Computed values

When Ir₂O₆Ru (space group #136) is calculated with r2SCAN, the ρ is 10.16 g/cm3, the ΔE vs. competing phases is -2 meV/atom, the E_coh per atom is 5.22 eV/atom and the total DOS at the Fermi energy is 0.36 per eV per atom.
When Al₂GaMoTe₆ (space group #111) is calculated with r²SCAN+rVV10, the ρ is 5.66 g/cm3, the ΔE vs. competing phases is 149 meV/atom and the E_coh per atom is 3.44 eV/atom.
When NbMo2Mn2C (space group P41212) is calculated with r2SCAN, the ρ is 8.14 g/cm3, the ΔE vs. competing phases is 126 meV/atom, the E_coh per atom is 5.39 eV/atom and the total DOS at the Fermi energy is 0.49 per eV per atom.
We ran r2SCAN on O₅Sn₂TaTl₂ (space group #14) and found that its ρ is 8.59 g/cm3, its ΔE vs. competing phases is 30 meV/atom, its E_coh per atom is 5.06 eV/atom and its total DOS at the Fermi energy is 0.12 per eV per atom.
We ran r2SCAN on Sr2CoTeSe5 (space group Pnma) and found that its ρ is 5.15 g/cm3, its ΔE vs. competing phases is 82 meV/atom and its E_coh per atom is 3.67 eV/atom.
When Ga₃N₅Sc₂ (space group #6) is calculated with r2SCAN, the ρ is 5.04 g/cm3, the ΔE vs. competing phases is 189 meV/atom and the E_coh per atom is 5.13 eV/atom.
When CsH₆IrMn (space group #14) is calculated with r2SCAN, the ρ is 4.94 g/cm3, the ΔE vs. competing phases is -74 meV/atom and the E_coh per atom is 3.13 eV/atom.
When GeS₅Sc₂ (space group #15) is calculated with r²SCAN+rVV10, the ρ is 3.21 g/cm3 and the E_coh per atom is 4.90 eV/atom.